H(ads) on Mo(321) with an existing NH coverage of 14.4 nm⁻², slab cell with a surface area of 1.11 nm²; optB88-vdW//rev-vdW-DF2 (remark: the same calculation in rev-vdW-DF2 missed its lab check on clean surfaces; the search may have missed a lower arrangement of the layer); formation energy w.r.t. H₂ gas: -0.74 eV; shift in adsorption energy vs. the clean surface (positive if weaker): 0.01 eV
w-AlN, Os_Al center, overall spin moment 0 μB when the defect charge is +1, 1 μB when it is 0; DD-r2SCAN (remark: such values missed their lab check); luminescence band width at 0 K for capture of an electron by the defect with charge +1: 0.54 eV; photoluminescence linewidth at 0 K for recombination of a valence-band hole with the defect in charge state 0: 0.55 eV
In-Ga-Zn oxide (amorphous, 1:3:2 metal atomic ratio), Zn atom (bonded to 3 O and 1 H; to 4 O without the defect; 1.73 Å from the defect) at an O vacancy holding one H (charge +1; as H on metal; the missing O was bonded to 1 Ga and 3 Zn; nearest metals Zn at 1.9 Å, Zn at 1.9 Å, Ga at 2.4 Å, Zn at 3.0 Å and Ga at 3.4 Å); r2SCAN meta-GGA (remark: such values missed their lab check; a learned potential made the glass); C_Q (e²qQ/h) of ⁶⁷Zn: -11.9 MHz; quadrupolar asymmetry parameter ηQ: 0.89
In-Ga-Zn oxide (amorphous, 1:3:6 metal atomic ratio), Zn atom (bonded to 4 O; 3.73 Å from the defect) (the higher in coupling of 2 such) at an O vacancy (charge 0; the missing O was bonded to 1 In, 1 Ga and 2 Zn; nearest metals Zn at 1.6 Å, Zn at 1.7 Å, In at 2.2 Å, Ga at 2.4 Å and Zn at 2.8 Å); LAK on r2SCAN geometries (remark: such values missed their lab check; a learned potential made the glass); C_Q (e²qQ/h) of ⁶⁷Zn: 21.5 MHz
BN [F-43m], interstitial Cr, neutral; r2SCAN meta-GGA; nearest-neighbor Cr–B distance: 1.80 Å; d(Cr–B) for the 2nd–3rd nearest B atoms: 1.81 Å; 4th shortest Cr–B interatomic distance: 1.84 Å; separation between the chromium atom and each of its 2 nearest nitrogen atoms: 1.95 Å; distance between Cr and its 3rd closest N neighbor: 1.96 Å; 4th shortest Cr–N interatomic distance: 1.98 Å
diffusion of the pair of substitutional S and a vacancy on Si sites along the coincidence interface of C54 TiSi2(001) with Si-terminated 3C-SiC(111), surface meshes matched 3:7, azimuthal rotation 10.7°, epitaxial strains in SiC of 1.6% and 1%, Miller indices for a < b < c; RPBE (remark: the same calculation in r2SCAN missed its lab check; an idealized interface); migration barrier along [110]: 2.22 eV; in-plane diffusion barrier normal to [110]: 2.22 eV; minimum migration barrier over directions, relative to the bulk value: 1.34 eV; migration barrier in the easiest direction minus the bulk's, plus the segregation energy: -0.93 eV
amorphous SiO₂ surface with 4.1 OH groups per nm², band of the rock of CH3 bonded to N (mixed with the rock of CH3 bonded to C; rock of CH2 bonded to C and N; the lower in wavenumber of 2 such; 4 modes per cell) at the reacting site before the step (O)2Hf(NEtMe)2* + H2O → (O)2Hf(NEtMe)(OH)* + HNEtMe (earlier: Hf(NEtMe)4 binds at O-H and loses NEtMe as HNEtMe, then the grafted group loses NEtMe as HNEtMe to another O-H), 1.5 nm² per periodic cell; r2SCAN+rVV10 (remark: one small patch, and a learned potential made the glass); band composition (share of the assigned motion): 47 %
P-site-doped AlP (F-43m) with 3.8×10²⁰ C atoms per cm³ (1.56% of that sublattice), periodically repeated neutral dopants, lattice constants fixed at the undoped r2SCAN values, no SOC; LAK on r2SCAN geometries (remark: not checked against measurements); folding-corrected band slope dE/dk at the Fermi surface relative to the undoped band's: 0.98; band-unfolding weight on the Fermi surface: 98 %; fraction of the band's weight on carbon at the Fermi surface: 1.6 %; band weight on replaced host atom (undoped, at FS): 1.3 %
cyclo[C(CH₃)CH(SiI₂)CHCHCH]* → cyclo[C(CH₃)CH(SiI)CHCHCH]* + I* on the Sc/Si-terminated ScSi(010) surface (axes c < a < b); optB88-vdW//rev-vdW-DF2 (remark: not checked against measurements; an adsorbate has partly split); surface reaction energy ΔE, each adsorbate in its own cell: -0.11 eV
(0001)-oriented α-Al₂O₃ with its surface hydroxylated to 15.3 bridging OH per nm², Cl atom (in CH3AlClO3; bonded to Al; accepting 2 H bonds from O) of the adsorbed product of the step O-AlMeCl* + O3 → O-AlCl(CH2-OOOH)* (earlier: AlMe2Cl monomer binds at O-H and loses Me as CH4), adsorbed at an areal density of 0.73/nm²; r2SCAN ΔSCF on r2SCAN+rVV10 geometries (remark: its lab check passed, but had no case like this; the product may have lower forms); Cl 2p3/2 binding energy (referenced to the vacuum level of the adsorbate-free surface, calibrated to one measured line): 202.28 eV
freestanding ZrO₂ membrane with (011) faces and 8 cation layers, derived from the polar oIII polymorph (Pca2_1), bare slab, polar direction along c; r2SCAN+rVV10 (remark: not checked against measurements; includes the effect of the field from its faces' net charge; it may have no barrier to the lower form; only metastable); half the slab's total excess 2D stress along the 5.27 Å lattice vector (tensile positive): -2.11 N/m; surface excess stress per side of the slab, at right angles to the 5.27 Å cell axis (negative if compressive): 1.98 N/m; magnitude of the excess shear force per unit length per face along the 5.27 Å cell edge: 2.08 N/m
surface reaction H₂O* → OH* + H* on the (211) face of rhodium at an initial methylcyclopentadienyl (MeCp) coverage of 1.7 nm⁻², slab cell with a surface area of 1.78 nm²; harmonic transition-state theory on r2SCAN+rVV10//rev-vdW-DF2 (remark: the same calculation in rev-vdW-DF2 missed its lab check on clean surfaces' barriers; the layer has a lower arrangement that the search missed; counts from the reactant's rearranged layer; the slab's lower magnetic state isn't used); base-10 logarithm of the per-site reverse rate constant in s⁻¹ at 300 °C and unit coverages: 1.0
amorphous indium zinc oxide with an atomic In:Zn ratio of 2:1, Zn atom (bonded to 4 O at 1.92 to 1.98 Å), defect-free, melt-quenched sample 6; LAK on r2SCAN geometries (remark: such values missed their lab check; a learned potential made the glass); C_Q (e²qQ/h) of ⁶⁷Zn: -13.1 MHz
an O vacancy in amorphous In-Hf oxide (In:Hf = 5:1), mean over sites; HISS (remark: a learned potential made the glass; leaves out levels buried in the valence band, so may be too shallow; some of its traps are shallow in r2SCAN, and may ionise in a larger cell); occupied defect Kohn–Sham eigenvalue relative to the CBM, charge 0: -1.54 eV
wurtzite GaN [P6₃mc], nearest-neighbor P_N–Fᵢ pair, charge +1, Cs symmetry, atom: the defect's F, with 1 P and 1 Ga as neighbours; r2SCAN meta-GGA; single-atom spring constant k_max along the stiffest direction with all other atoms clamped: 28.6 eV/Å²; second-largest eigenvalue of the single-atom Hessian (all other atoms frozen): 7.24 eV/Å²; on-site force constant along the softest direction (all other atoms fixed): 4.90 eV/Å²
amorphous gallium zinc oxide with an atomic Ga:Zn ratio of 2:1, O atom (neighbours Ga at 1.92 Å (which has 4 O), Ga at 1.98 Å (3 O), Ga at 2.03 Å (5 O), Zn at 2.18 Å (4 O); 2.8 Å from the defect) at interstitial H (charge -1; as H on metal; nearest metals Ga at 1.5 Å, Ga at 3.3 Å, Zn at 3.3 Å, Ga at 3.3 Å and Ga at 3.4 Å); r2SCAN ΔSCF (remark: not checked against measurements; a learned potential made the glass; usually not the lowest form at this charge; includes a lasting rearrangement of the glass; without the cell's charged background, about 0.2 eV higher per unit of positive charge); EB(O 1s) − ⟨EB(O 1s, defect-free film)⟩: 0.73 eV
V₂N [P3̄1m], Be_N center, most favorable crystallographically distinct site; r2SCAN meta-GGA; net Bader charge of beryllium: 0.22 e; Be magnetic moment: 0 Bohr magnetons; relaxation volume: 5.9 Å^3; d_min(Be-V): 2.12 Å
polar Pca2₁ Hf₀.₅Zr₀.₅O₂ with cation-site fractions of 3.12% Sc and 3.12% P, mechanically free, single SQS configuration Hf₁₅Zr₁₅ScPO₆₄, uniform polarization flip, spacer layers turn polar and polar layers turn into spacers; r2SCAN meta-GGA (remark: the same calculation in r2SCAN+rVV10 missed its lab check; real films switch at far lower fields); Ec,int from the path's maximum slope, forward direction: 25.5 MV/cm; homogeneous-switching coercive field from the path's steepest slope, backward: 15.7 MV/cm
SiBrCl₂* → SiBrCl* + Cl* on the Si-terminated Mo₅Si₃(110) surface; harmonic transition-state theory on rev-vdW-DF2 (remark: this method missed its lab check on barriers); log₁₀ of the forward rate constant kf (s⁻¹) at 200 °C: 9.6; log₁₀ of the forward rate constant kf (s⁻¹) at 300 °C: 10.2; log₁₀ of the forward rate constant kf (s⁻¹) at 400 °C: 10.6; base-10 logarithm of the per-site reverse rate constant in s⁻¹ at 300 °C and unit coverages: 2.6
In-Ga-Zn oxide (amorphous, 2:1:1 metal atomic ratio), In atom (bonded to 6 O; 3.67 Å from the defect) at an O vacancy (charge 0; the missing O was bonded to 1 In and 2 Ga; nearest metals In at 1.6 Å, Ga at 1.7 Å, Ga at 2.2 Å, Zn at 3.4 Å and Zn at 3.5 Å); r2SCAN meta-GGA (remark: such values missed their lab check, which had only other elements; a learned potential made the glass); ¹¹⁵In quadrupolar coupling constant C_Q: 115 MHz; quadrupolar asymmetry parameter ηQ: 0.88
gaseous MgCp(NEt2), name: (cyclopentadienyl)(diethylamido)magnesium; binary-encounter-Bethe (BEB) theory on G0W0 levels//ωB97X-D3(BJ) (remark: not checked against measurements); electron-impact total ionization cross section (TICS) at 8 eV: 0.171 Å²; electron-impact total ionization cross section (TICS) at 10 eV: 1.08 Å²; electron-impact total ionization cross section (TICS) at 12 eV: 2.46 Å²; electron-impact total ionization cross section (TICS) at 15 eV: 5.66 Å²; electron-impact total ionization cross section (TICS) at 20 eV: 12.1 Å²; electron-impact total ionization cross section (TICS) at 30 eV: 21.4 Å²
gas-phase dissociative ionization e⁻ + Ni(OH)(dmap) → Ni(OH) + dmap⁺ (rearranged) + 2 e⁻, dmap: 1-dimethylamino-2-propoxo; PBE0-D3(BJ)//ωB97X-D3(BJ) (remark: not checked against measurements); thermodynamic threshold (T = 0 K): 8.78 eV
Hf_Si near the o-phase Hf₀.₅Zr₀.₅O₂(100)/amorphous SiO₂ heterointerface, 2.1 Å into the amorphous SiO2 from interface 2, at a site bonded to 4 O, Fermi level at the VBM of orthorhombic Hf0.5Zr0.5O2, against hcp Hf and Si; HISS (remark: one site in one model; includes a wider rearrangement of the stack; not converged with the cell's size; a hybrid's energy for a metal is a doubtful reference; not checked against measurements); defect formation energy in charge state +1: -3.14 eV; defect formation energy in charge state 0: -0.84 eV
rutile GeO₂, Hg_Ge center, overall spin moment 0 μB when the defect charge is +2, 1 μB when it is +1; HISS (remark: such values missed their lab check); vertical photoluminescence energy for electron capture at charge +2: 3.55 eV; vertical valence-band-to-defect transition energy, initial charge +2: 1.49 eV
amorphous indium gallium oxide with an atomic In:Ga ratio of 1:5, Ga atom (bonded to 4 O at 1.82 to 1.91 Å), defect-free, melt-quenched sample 6; LAK on r2SCAN geometries (remark: such values missed their lab check; a learned potential made the glass); C_Q (e²qQ/h) of ⁷¹Ga: -10.1 MHz
one adsorbed Fe atom on an Pd(100) substrate; RPBE (remark: the same calculation in r2SCAN+rVV10 missed its lab check on metal adatoms; the slab's magnetism may be an artefact); adatom adsorption energy E_ads (gas-phase atom as zero, negative if bound): -4.069 eV
initially bare GaAs(110), after adsorbing 8.9 O per nm², reaction H2O(g) → O(surface) + H2(g), 1.35 nm² cell; r2SCAN+rVV10 (remark: this method missed its lab check on metals; a rebuilt layer, which a real surface needn't reach); average reaction energy from zero to this coverage: -0.10 eV
O vacancy near the interface of SiO₂ on polar 4H-SiC surfaces, 3.5 Å into the amorphous SiO2 from interface 1, the Si face, (0001), of 4H-SiC against SiO2, total charge 0, reaction: Si-Si + a free H atom → Si• + H-Si, or a bridge of H; RPBE (remark: one path at one site in one model; the products have a lower arrangement; not checked against measurements); ETS − EFS: 1.88 eV
In-Ga-Zn oxide (amorphous, 1:2:1 metal atomic ratio), Zn atom (bonded to 4 O; 3.20 Å from the defect) at interstitial H (charge -1; as a hydroxyl; nearest metals Zn at 2.2 Å, Ga at 2.2 Å, In at 2.7 Å, Zn at 2.8 Å and Ga at 3.1 Å); r2SCAN meta-GGA (remark: such values missed their lab check; a learned potential made the glass; metals trap two of the electrons, and in HSE06 such forms are almost never as stable as charge +1); C_Q (e²qQ/h) of ⁶⁷Zn: 24.2 MHz; quadrupolar asymmetry parameter ηQ: 0.63
a shorted capacitor of polar (Pca21) Hf0.5Zr0.5O2 (001) between Ti-ended TiN(111) electrodes, 8 cation planes thick, ordered alloy, rock-salt TiN strained to fit the film, abrupt single-domain model, polarization counted from cubic fluorite, with 1/2 O removed and 1/2 F added for each outermost cation at its top interface, polarized toward the top interface; LDA on r2SCAN+rVV10 geometries (remark: not checked against measurements); normal component of the electric field within the film (negative if directed against the polarisation): -0.5 MV/cm
C on Ga's site with added H near the interface of Si3N4 on the polar faces of GaN, in the GaN, 0.5 Å away from interface 1 with Si₃N₄, gallium face (0001); HSE06 hybrid DFT (remark: one site in one model; not checked against measurements); Eb vs. free H atom (EF = EV of GaN, positive when bound): 5.03 eV; H binding energy Eb (free-atom reference, positive if bound, EF at GaN midgap): 3.42 eV
silicon (100) surface (2×1) whose dimers each carry one hydrogen atom and one NH₂ group, with all the groups on the same side of the row, F atom (bonded to B; one of 3 alike) of intact adsorbed BF3, adsorbed at an areal density of 0.85/nm²; HSE06 ΔSCF on r2SCAN+rVV10 geometries (remark: its lab check passed, but had no case like this); F 1s binding energy (referenced to the vacuum level of the adsorbate-free surface, calibrated to one measured line): 690.02 eV